Simulation summary

[r²SCAN] m-HfO₂(1̄11) + 0.8 HCl nm⁻² (added to the bare surface), recoil ejection of Cl from the surface, Cl knocked outward at 0° to the surface normal, no atom higher, 3 Cl-Hf bonds to the substrate, 1.31 nm² supercell at 0 K: mean length of its Cl-Hf bonds to the surface (before the kick) = 3.08 Å, Bader charge of the kicked Cl (before the kick) = -0.73 e, mean Bader charge of the Hf bonded to it (before the kick) = 2.62 e